DFT-r2SCAN predicts that HfNiRhGa (No. 216) has a net magnetization of 0.00 Bohr magnetons per atom. r2SCAN+rVV10 predicts that Rb2TlCeSe4 (P2/m) has a net magnetization of 0.00 Bohr magnetons per atom. r2SCAN+rVV10 gives LaCo (No. 166) a net magnetization of 0.99 Bohr magnetons per atom. DFT-r2SCAN gives CrMnFe (I4mm) a net magnetization of 1.17 Bohr magnetons per atom. DFT-r2SCAN predicts that Sr<sub>2</sub>BiZrO<sub>6</sub> (No. 14) has a net magnetization of 0.00 Bohr magnetons per atom. DFT-r2SCAN gives La2Rh4Sb3As (P-4m2) a net magnetization of 0.00 Bohr magnetons per atom. DFT-r2SCAN gives Ti<sub>4</sub>Pd<sub>2</sub>N (No. 227) a net magnetization of 0.17 Bohr magnetons per atom. r2SCAN+U predicts that Fe<sub>2</sub>OCl<sub>2</sub> (No. 70) has a net magnetization of 0.00 Bohr magnetons per atom. r2SCAN+U gives Na<sub>2</sub>FeGeF<sub>6</sub> (No. 1) a net magnetization of 0.00 Bohr magnetons per atom. DFT-r2SCAN predicts that Y5PtCu2 (I4/mcm) has a net magnetization of 0.20 Bohr magnetons per atom. r2SCAN+U+rVV10 gives NaHgMnCl<sub>6</sub> (No. 15) a net magnetization of 0.00 Bohr magnetons per atom. DFT-r2SCAN gives Ba<sub>2</sub>SrRuO<sub>6</sub> (No. 225) a net magnetization of 0.20 Bohr magnetons per atom. DFT-r2SCAN predicts that Nb<sub>3</sub>WS<sub>6</sub> (No. 182) has a net magnetization of 0.00 Bohr magnetons per atom. DFT-r2SCAN gives Sc<sub>4</sub>SnBiN (No. 63) a net magnetization of 0.24 Bohr magnetons per atom. DFT-r2SCAN predicts that Ni<sub>4</sub>PdPt<sub>3</sub> (No. 99) has a net magnetization of 0.59 Bohr magnetons per atom. DFT-r2SCAN predicts that Hf<sub>4</sub>MnGa<sub>3</sub> (No. 25) has a net magnetization of 0.00 Bohr magnetons per atom. DFT-r2SCAN gives K3Cr2VSe6 (C2/m) a net magnetization of 0.67 Bohr magnetons per atom. DFT-r2SCAN gives Na3U3NpN8 (R-3m) a net magnetization of 0.00 Bohr magnetons per atom. r2SCAN+U gives BaFe(SeO<sub>4</sub>)<sub>2</sub> (No. 2) a net magnetization of 0.33 Bohr magnetons per atom. r2SCAN+U gives LiTl<sub>2</sub>Cr<sub>3</sub>F<sub>12</sub> (No. 5) a net magnetization of 0.00 Bohr magnetons per atom. DFT-r2SCAN gives Na3Cr2PuS6 (C2/m) a net magnetization of 0.92 Bohr magnetons per atom. r2SCAN+U gives TlPu<sub>2</sub>F<sub>8</sub> (No. 12) a net magnetization of 0.82 Bohr magnetons per atom. DFT-r2SCAN gives Y<sub>5</sub>Zr<sub>4</sub> (No. 139) a net magnetization of 0.00 Bohr magnetons per atom. DFT-r2SCAN gives Ti<sub>5</sub>Rh<sub>6</sub>Ge (No. 10) a net magnetization of 0.00 Bohr magnetons per atom. r2SCAN+U predicts that RbNi(SO<sub>3</sub>)<sub>2</sub> (No. 148) has a net magnetization of 0.10 Bohr magnetons per atom. r2SCAN+rVV10 predicts that C<sub>13</sub>H<sub>10</sub>CuN<sub>2</sub>O<sub>4</sub> (No. 4) has a net magnetization of 0.03 Bohr magnetons per atom. DFT-r2SCAN gives Zr<sub>4</sub>CoGe (No. 124) a net magnetization of 0.01 Bohr magnetons per atom. DFT-r2SCAN predicts that Lu2Cu2O5 (Pna21) has a net magnetization of 0.00 Bohr magnetons per atom. r2SCAN+U gives CrRhO<sub>4</sub> (No. 14) a net magnetization of 0.17 Bohr magnetons per atom. DFT-r2SCAN gives RbRu<sub>2</sub>O<sub>8</sub> (No. 166) a net magnetization of 0.09 Bohr magnetons per atom. DFT-r2SCAN predicts that SrRhO<sub>3</sub> (No. 63) has a net magnetization of 0.20 Bohr magnetons per atom. DFT-r2SCAN predicts that Pt₂VNb (Cmmm, #65) has a net magnetization of 0.00 Bohr magnetons per atom.